Q: What does r2SCAN+rVV10 give for substitutional Co on the Sb site in rhombohedral antimony telluride?
A: The unpaired-electron count n_unp at a net charge of -1 is 3, the unpaired-electron count n_unp at a net charge of -2 is 2, the m_loc(Co), q = -1, PAW-sphere projection is 2.30 Bohr magnetons and the m_loc(Co), q = -2, PAW-sphere projection is 1.81 Bohr magnetons.

Q: What does r2SCAN give for interstitial Cr (Cr(i)) diffusion in MoC (molybdenum monocarbide) [P-6m2] (remark: not checked against measurements)?
A: The in-plane migration barrier, (001) plane is 1.65 eV, the upper bound on the migration barrier for three-dimensional diffusion is 2.85 eV and the highest saddle-point energy along the Cr diffusion path relative to bulk Cr is 8.41 eV.

Task: estimate the r2SCAN-D4/SMD//B3LYP-D4 result for the aqueous Si(OH)2F-OSiH3 + HF2⁻ reaction (Si–O cleavage, SiO2 cluster model) (1 M etchant, 2 more waters treated explicitly, associative channel) (remark: this method missed its lab check).
Answer: Gibbs free energy of the reactant complex relative to the separated reactants at 25 °C -2.5 kJ mol⁻¹, activation free energy from the separated reactants to the first transition state (Si–F bond formation) at 25 °C 18.6 kJ mol⁻¹, Gibbs free energy of the first intermediate (adduct) relative to the separated reactants at 25 °C 5.9 kJ mol⁻¹, relative Gibbs energy of the adduct INT2 (25 °C, separated reactants as zero) 19.8 kJ mol⁻¹ and free energy of the product complex with respect to the isolated reactants at 25 °C -8.3 kJ mol⁻¹

Task: estimate the r2SCAN+rVV10//rev-vdW-DF2 result for the elementary step SiBrCH3* + * → SiCH3* + Br* on Mo(110) (remark: not checked against measurements).
Answer: energy of reaction with all species adsorbed separately -1.95 eV

Q: What does DD-r2SCAN give for a N–Sc defect pair (N(O)–Sc(Mg)) in MgO (magnesium oxide) (most favourable atomic arrangement for each defect charge) (remark: the pair may not be bound; not checked against measurements)?
A: The relaxation volume for q = +2, EF at the VBM is 11.0 Å3 and the charge-state +2 relaxation volume, Fermi level pinned to the conduction band edge is 31.8 Å3.

Q: What does HSE06-D3(BJ)//r2SCAN+rVV10 give for the reaction O-SiH2I* + OH → O-SiHI* + H2O (hydrogen abstraction by a radical; following O-H* + SiH2I2 → O-SiH2I* + HI; the grafted Si is bonded to one O of the surface) on α-cristobalite SiO2(101) with a single-silanol surface concentration of 4.9 × 10¹⁴ cm⁻² (cell area 1.63 nm²) (remark: the saddle may be that of another motion)?
A: The calculated band gap Eg of the thin slab with surface states at the transition-state geometry is 1.85 eV.

Task: estimate the DD-r2SCAN result for substitutional Mg on the B site in c-boron nitride (most favourable atomic arrangement for each defect charge) (remark: not checked against measurements).
Answer: (0/1+) thermodynamic transition level above the valence band edge 0.29 eV, pressure dependence of the (+1/0) level above EV, d(ET − EV)/dP 0 meV/GPa and pressure dependence of the (+1/0) level depth below EC, d(EC − ET)/dP 4 meV/GPa

Task: estimate the r2SCAN result for H_i near the SiO2/Si-strained Si0.75Ge0.25(001) interface (0.9 Å into the amorphous SiO2 from interface 2, bonded to 1 O at charge +1, bonded to 1 Si at charge -1, Fermi level at the VBM of Si0.75Ge0.25, against H2 molecules) (remark: one site in one model; its rebonding leaves an atom further out short of a bond; not checked against measurements).
Answer: defect formation energy in charge state 0 1.19 eV

Q: What does LDA give for Sr-substituted polar orthorhombic Hf0.5Zr0.5O2 with Sr on 3.12% of cation sites and 1.56% of the O sites vacant to compensate it (biaxially strained (0%) (111) film, single Zr16Hf15SrO63 SQS, coherent polarization reversal by exchange of the polar and nonpolar spacer layers) (remark: not checked against measurements)?
A: The polarization switching barrier is 54.1 meV per formula unit, the energy of the switched state relative to the initial state, with the dopant sites unchanged is 22.4 meV per formula unit and the spontaneous polarisation along c, taken as half the switched charge is 51.9 μC cm⁻².

Task: estimate the PBEsol result for Ru diffusion along the Cu(111)/Si-terminated 3C-SiC(111) coincidence interface (13:9 coincidence cell, rotation angle 13.9°, SiC strained by -1.4% and -1.4%) (remark: the same calculation in r2SCAN missed its lab check; an idealized interface; may depend on the cell's width).
Answer: energy change on segregation from the lowest-energy site in bulk Cu (negative if energetically favourable) -0.99 eV

Q: What does PBEsol give for the Σ3 (11-1)/(-1-15)[1-10] asymmetric tilt grain boundary in fcc Cu (elongated perpendicular to the interface at 0 K, in-plane lattice constrained, 39-site bicrystal, least width 2.5 Å, interfaces separated by 14 Å, 450 eV cutoff) (remark: not checked against measurements)?
A: The last normal stress before it first gives way is 14.9 GPa.

Q: What does rev-vdW-DF2 give for subsurface interstitial S under the Si/Ti-terminated TiSi(210) surface (axes b < c < a, 1.0 S atoms/nm², most stable site up to 2.15 Å deep) (remark: this method missed its lab check on pure metals; metastable, as a structure with a displaced host atom lies over 1 eV lower)?
A: The ΔE_abs of S vs. gas-phase H2S − H2 (negative = exothermic) is 1.52 eV and the ΔE relative to on-surface S is 3.58 eV.

Q: What does harmonic transition-state theory on optB88-vdW//rev-vdW-DF2 give for bond cleavage in H2O* to yield OH* and H* on Ru(10-15) with an acetylacetonate adlayer of 1.8 ligands nm⁻² (1.69 nm² cell, acac: acetylacetonate) (remark: the same calculation in rev-vdW-DF2 missed its lab check on clean surfaces' barriers)?
A: The log₁₀(k_−1/s⁻¹), reverse step, per site with θ = 1 for each reacting adsorbate, T = 300 °C is -0.1.

Q: What does HSE06 give for substitutional C on the Si site in ZrSiO4 (zirconium silicate) [I41/amd]?
A: The zero-phonon line for electron capture in charge state +1 is 5.14 eV, the E_rel (e⁻ capture at q = +1) is 1.58 eV, the mean energy of the phonons coupled to electron capture by a center of charge +1 is 58 meV, the lower bound to the Huang-Rhys S factor for electron capture at a centre in charge state +1 is 27.1, the configuration-coordinate crossing-point barrier for electron capture by the +1 charge state is 2.00 eV and the photoluminescence peak energy for radiative recombination of a conduction-band electron with the defect in charge state +1 is 3.56 eV.

Q: What does ωB97X-D3(BJ) give for gaseous Sn(CH3)3Br?
A: The magnitude of the dipole moment is 3.41 D.

Q: What does RPBE at r2SCAN's lattice give for a F–Si defect pair (F(C)–Si(C)) in 4H-silicon carbide (4H polytype, -1 charge state, C1 symmetry) (remark: the structure may be metastable in r2SCAN)?
A: The length of the defect's F-Si bond is 1.627 Å.

Task: estimate the r2SCAN ΔSCF on r2SCAN+rVV10 geometries result for an Al atom (bonded to 4 Cl) of intact adsorbed Al2Cl6 on hydroxylated α-Al2O3(0001), with 15.3 bridging OH per nm² (coverage 0.73 per nm²) (remark: its lab check passed, but had no case like this; partly dissociated, with a bond stretched by over 18%; its calibration, in a metal, may not carry over).
Answer: Al 2p3/2 binding energy (referenced to the vacuum level of the adsorbate-free surface, calibrated to one measured line) 78.75 eV

Q: What does ωB97M-V/SMD//B3LYP-D4 with no outer waters give for [Hg(C2H4NO2)(OH)(H2O)](aq) (distorted seesaw, singlet, ligand bound by 1 amine N and 1 carboxyl O; ligand, in any protonation state: glycinate)?
A: The E_HOMO is -9.882 eV, the lowest unoccupied molecular orbital (LUMO) energy (state may be diffuse) is 0.323 eV, the solvation energy from a continuum solvent model is -183.9 kJ mol⁻¹ and the net dipole moment is 14.06 D.

Q: What does r2SCAN give for substitutional Zr on the Hf site in HfC (hafnium carbide) [Fm-3m]?
A: The QTAIM atomic charge q(Zr) is 2.01 e, the local magnetic moment on Zr is 0 Bohr magnetons, the relaxation volume is 1.1 Å3 and the shortest zirconium-carbon distance is 2.33 Å.

Q: What does r2SCAN+rVV10//rev-vdW-DF2 give for the reaction Hf(CH3OH)(MeCp)2(NH2)* → Hf(MeCp)2(NH2)* + CH3OH* on Hf/N-terminated HfN(100) (remark: the same calculation in rev-vdW-DF2 missed its lab check)?
A: The activation energy from the adsorbed reactant is 0.57 eV.

Q: What does optB86b-vdW on r2SCAN geometries give for Y migration by the vacancy mechanism in HfB2 [P6/mmm] (on Hf's site, paired with a vacancy of Hf) (remark: not checked against measurements; activation energies built on it missed their lab check)?
A: The in-plane migration barrier, (001) plane is 6.41 eV, the upper bound on the migration barrier for three-dimensional diffusion is 9.44 eV and the maximum saddle-point energy of the dopant-moving jumps, with the lowest dopant–vacancy pair as zero is 5.18 eV.

Q: What does r2SCAN ΔSCF on HSE06 geometries give for a Zr atom (bonded to 7 O at 2.10 to 2.27 Å; 2.8 Å from the defect's centre; 4.1 Å into the orthorhombic Hf0.5Zr0.5O2 from the interface) at interstitial H (charge +1; 3.9 Å into the orthorhombic Hf0.5Zr0.5O2 from the interface) in a stack of orthorhombic Hf0.5Zr0.5O2(100) on amorphous SiO2 (remark: atoms' shifts narrowly missed their lab check; one small model of the interface; the alloy is an ordered stand-in)?
A: The change in the same atom's Zr 3d binding energy on introducing the defect is 0.19 eV.

Q: What does PBEsol give for wurtzite-type Al0.75Sc0.25N containing Zr at 6.25% of cation sites and charge-balancing cation vacancies at 2.08% of cation sites ((0001) film, εxx = εyy = +2%, single SQS cell (Al32Sc12Zr3N48), lowest unconstrained switching pathway found, 48 f.u. switched) (remark: not checked against measurements)?
A: The polarization switching barrier is 33.3 meV per formula unit.

Q: What does optB88-vdW//rev-vdW-DF2 give for the reaction AlH2(Me-amd)* → AlH(Me-amd)* + H* on Al/Ru-terminated RuAl(110) (Me-amd: N,N'-dimethylacetamidinate) (remark: the same calculation in rev-vdW-DF2 missed its lab check; the top lies below the separated reactants or products)?
A: The activation energy from the adsorbed reactant is 0.07 eV and the TS energy vs. gas-phase reactant is -3.75 eV.

Task: estimate the rev-vdW-DF2 result for the elementary step CH3NC(CH2)NCH3* → CH3NC(CH2)NCH2* + H* on the Al/Cu-terminated θ-CuAl2(101) surface (remark: this method missed its lab check).
Answer: activation energy from the adsorbed reactant 1.14 eV

Q: What does DD-r2SCAN give for Mg on Zr's site in monoclinic ZrO2 [P21/c] (net spin 2 μB at charge +2 and 1 μB at charge +1) (remark: the same atoms are lower as another defect; such values missed their lab check)?
A: The classical (Franck-Condon) emission energy for radiative electron capture at charge +2 is 4.02 eV.

Task: estimate the PBEsol ΔSCF on r2SCAN geometries result for interstitial H in zinc-blende ZnSe [F-43m] (charge +1, atom: Zn with 3 Se at 2.37 Å, 2.1 Å from the defect) (remark: such values missed their lab check, which had only other elements).
Answer: binding-energy shift of the Zn 2p photoemission peak from its position in the defect-free material 0.88 eV

Task: estimate the HSE06 on r2SCAN geometries result for an In atom (bonded to 5 O at 2.08 to 2.27 Å) in In-Ga-Zn oxide (amorphous, 1:4:1 metal atomic ratio) (pristine, quenched model 5) (remark: such values missed their lab check, which had only other elements; a learned potential made the glass; the sign means little, as η is near 1).
Answer: ¹¹⁵In quadrupolar coupling constant C_Q -172 MHz

Task: estimate the ωB97M-V/SMD//B3LYP-D4 with no outer waters result for aqueous [Bi(C4H5O6)(H2O)7]²⁺ (square antiprismatic, singlet, ligand bound by 1 carboxyl O, protonated at alcohol O ×2 and carboxyl O; ligand, in any protonation state: L-tartrate).
Answer: E_HOMO -10.506 eV, lowest unoccupied molecular orbital (LUMO) energy (state may be diffuse) 0.441 eV, solvation energy from a continuum solvent model -945.4 kJ mol⁻¹ and molecular dipole moment referenced to the center of mass 18.42 D

Task: estimate the HSE06 result for an Al–H defect pair (Al(Zr)–H(i)) in ordered Hf0.5Zr0.5O2 [Pc] (μ_tot(q = -1) = 1 μB, μ_tot(q = -2) = 0 μB, q = -1 in a metastable atomic configuration) (remark: one charge is never the lowest (negative U); the host also self-traps holes; such barriers missed their lab check, and real ones can be far lower).
Answer: classical activation energy for hole capture at charge -2, from the CC diagram 0.12 eV and non-radiative hole-capture barrier by Marcus theory, starting from charge state -2 0.01 eV

Q: What does r2SCAN+rVV10//rev-vdW-DF2 give for the reaction IrCl(CO)3* → Ir(CO)3* + Cl* on Ir(111) precovered with 21.3 B per nm² (1.03 nm² cell) (remark: the same calculation in rev-vdW-DF2 missed its lab check on clean surfaces' barriers; the surface itself rearranges; the layer rearranges into a higher form than its reference, and a lower one may exist; the search may have missed a lower arrangement of the layer; no saddle, as the path falls straight to the products)?
A: The highest energy on the proposed pathway, relative to the vapor-phase reactant is -2.66 eV.

Q: What does r2SCAN give for an O atom (bonded to 1 In and 3 Zn; 2.57 Å from the defect) at an O vacancy with one H 2.5 Å away (charge -1; as H on metal; the missing O was bonded to 1 In and 3 Zn; the metals nearest to the vacant site are In at 1.6 Å, Zn at 1.8 Å, Zn at 1.8 Å, Zn at 2.1 Å and In at 3.4 Å) in amorphous In-Zn oxide (In:Zn = 1:2) (remark: such values missed their lab check; a learned potential made the glass; it may ionize in a larger cell; metals trap two of the electrons, and in HSE06 such forms are almost never as stable as charge +1)?
A: The oxygen-17 quadrupolar coupling C_Q is 2.10 MHz and the electric field gradient asymmetry parameter is 0.51.